First-principles data

orthorhombic BaSn2Te3 (Pmc21); DFT-PBEsol (remark: without LO-TO splitting); highest Γ-point phonon frequency 146 cm-1
perovskite YRuO3; DFT-r2SCAN; net magnetization 0.20 μB per atom
trigonal Mn2SnF6 (P-31m), (11-20) facet, 8.3 Å thick film; HSE03; electron affinity 2.15 eV
α-ZrSi, (110) facet, 5.0 Å thick film; DFT-HSE06; calculated VBM–CBM gap 0.00 eV [experiment: bulk ZrSi (B27, Pnma): band gap = 0 eV (metallic, no gap)]
rhombohedral Ti5Al2CN2 (R-3m), neutral vacant Ti site (Va_Ti) (next to 3 C), calculated in a cell of 40 atoms; DFT-r2SCAN; average outward breathing displacement of the defect's nearest neighbours 0.078 Å; maximum host-atom displacement 0.079 Å
orthorhombic BaSrNiPtPb6 (Amm2); PET-OMat-S (machine-learned potential); K0 47 GPa
cubic Hg3Te2Cl2 (I213), Te-site I (I_Te), 1 of 8 replaced; DFT-r2SCAN; a 9.486 Å; ⟨dNN⟩ (dopant site, 3-fold coordination) 2.900 Å; change in cell volume per atom -0.090 %
tetragonal Co2PdSi2 (P4/mbm), (100) facet, 6.6 Å thick film; DFT-PBEsol; mean density of states in a window of roughly ±0.2 eV centred on EF 0.686 states/eV per atom; degree of spin polarisation around EF -6.79 %; maximum local spin moment 0.555 Bohr magnetons